{"formula": "AuGaTe₂(112̄0) slab", "sg": "P3m1", "case": "slab thickness = 4.4 Å", "xc": "DFT-LDA", "electron affinity [eV]": 4.1}
{"formula": "HfTiSi₄", "sg": "F222", "case": "point defect Ta_{Hf}, on 1 of 6 sublattice sites", "xc": "GGA-PBEsol", "energy of substitution [eV]": -0.1}
{"formula": "MgNSe₃", "case": "point defect Se_{Mg}⁰ in a sheet, 30 atoms per supercell", "xc": "GGA-PBEsol", "calculated largest gap near EF [eV]": 0.286, "calculated energy separation between the highest filled and lowest empty states [eV]": 0.000}
{"formula": "NiCu", "sg": "C2/m", "xc": "EAM (force field)", "cell volume per atom [A^3/atom]": 11}